First-principles data

| crystal | space group | case | method | work function [eV] |
|---|---|---|---|---|
| half-Heusler LiInSn | F-43m | (310) surface | DFT (r2SCAN) | 4.05 |
| (1 1 1)-oriented Pt4CuAl surface | Cmmm, no. 65 | - | DFT-PBEsol | 5.01 |
| (0001)-oriented Sc3PbB5 surface | P-6m2, no. 187 | - | DFT (r2SCAN) | 4.38 |
| MoS3 (molybdenum trisulfide) | P21/m, no. 11 | (1 0 -1) slab | r²SCAN+rVV10 | 4.78 |
| (1 0 1)-oriented TbCo2P surface | Pnma, no. 62 | ISPIN = 1 | DFT (r2SCAN) | 2.74 |
| CaScO2 | R-3m | (01-12) surface | DFT (r2SCAN) | 3.45 |
| (3 3 1)-oriented Li2CuZn surface | Fm-3m, no. 225 | - | DFT (r2SCAN) | 3.28 |
| Sc2NiGa | Fm-3m | (211) surface | DFT (r2SCAN) | 3.41 |
| (1 1 1)-oriented TiNiCu2 surface | I4/mmm, no. 139 | ISPIN = 1 | DFT (r2SCAN) | 4.34 |
| TiW3 | Immm | (015) surface | DFT (r2SCAN) | 4.08 |
| Ti6CN5 | C2/m | (131) surface | DFT (r2SCAN) | 2.92 |
| (0 0 1)-oriented LaScGe surface | I4/mmm, no. 139 | - | DFT-PBEsol | 2.32 |
| (2 0 -1)-oriented PtIn surface | C2/m, no. 12 | - | DFT (r2SCAN) | 4.43 |
| NiAs-type NbS | P63/mmc | (10-11) surface | DFT (r2SCAN) | 3.58 |
| Sc5ZrN4 | P2/m | (11-2) surface | r²SCAN+rVV10 | 2.66 |
| (1 1 0)-oriented Cs2AuH2 surface | I4/mmm, no. 139 | - | r²SCAN+rVV10 | 1.96 |